DFT results

crystal & functional & remark & ΔE$_{seg}$ (reference: most stable solute site in bulk Ru, negative = segregation favored) [eV] \\
\hline
Co diffusion along the (21-31) twin boundary in hcp Ru & DFT-r2SCAN & this method missed its lab check & -0.50 \\